{"formula": "SiH4 at the mono-Cl-terminated Ge(111) surface, one Cl per topmost Ge", "case": "undissociated, 0.80 molecules/nm²", "xc": "r²SCAN+rVV10", "shortest nonbonded distance from adsorbate Si to surface Cl [Å]": 3.93, "largest change in Si-H bond length on adsorption [Å]": 0.001}